First-principles data

Compound  Symmetry  System  Theory  Remark  γ_surf [J m⁻²]
Sr2CaGa2Ge2  Immm  (010) surface, d_slab = 6.9 Å  r²SCAN-L  doubtful: it includes the strain energy of another functional's geometry  0.9
Ti4Nb4Rh  I4/mmm  (110) surface, d_slab = 13.6 Å  PET-MAD-S 1.6 (machine-learned potential)  -  2.2
Au8Zn2Sn  C2/m  (100) surface, 21.2 Å film  r²SCAN+SOC  doubtful: it includes the strain energy of another functional's geometry  0.9
Nb6NiCu  I4/mmm  (100) surface, d_slab = 11.6 Å  N12  doubtful: it includes the strain energy of another functional's geometry  2.3